DFT results

compound  system  theory  remark  result
gaseous PdCpH⁺  rearranged, cation of: (cyclopentadienyl)hydridopalladium  ωB97M-V//ωB97X-D3(BJ)  -  spin degeneracy of the electronic ground state 2
gaseous Pt(OH)(Me-amd)⁻  rearranged, anion of: (N,N'-dimethylacetamidinato)(hydroxo)platinum  ωB97M-V//ωB97X-D3(BJ)  -  spin degeneracy of the electronic ground state 2
gaseous Ni(CH3)2  -  ωB97M-V//ωB97X-D3(BJ)  a ground state's spin is unsure  ground-state spin degeneracy 2S+1 3
gaseous NiHBrCl2  -  ωB97M-V//ωB97X-D3(BJ)  spin-contaminated; a species has a lower, rearranged form  ground-state spin degeneracy 2S+1 1
gaseous PdF(hfac)⁻  anion of: fluoro(hexafluoroacetylacetonato)palladium  ωB97M-V//ωB97X-D3(BJ)  -  spin degeneracy of the electronic ground state 2
gaseous MnCp(CO)2(OH2)⁻  in loosely held pieces, anion of: aquadicarbonyl(cyclopentadienyl)manganese  ωB97M-V//ωB97X-D3(BJ)  -  spin degeneracy of the electronic ground state 2
gaseous CoCl2(thf)⁻  in loosely held pieces, anion of: dichloro(tetrahydrofuran)cobalt  ωB97M-V//ωB97X-D3(BJ)  -  spin degeneracy of the electronic ground state 3
gaseous Co(cyclo[C(CHCH3)CHCHCHCH])(EtCp)  -  ωB97M-V//ωB97X-D3(BJ)  -  ground-state spin degeneracy 2S+1 3
gaseous NMe2⁺  rearranged, cation of: dimethylaminyl radical  ωB97M-V//ωB97X-D3(BJ)  -  spin degeneracy of the electronic ground state 1
gaseous Ir(OH)3F3  -  ωB97M-V//ωB97X-D3(BJ)  -  ground-state spin degeneracy 2S+1 4
gaseous MoO((CH3)3CNH)Cl2  -  ωB97M-V//ωB97X-D3(BJ)  -  ground-state spin degeneracy 2S+1 2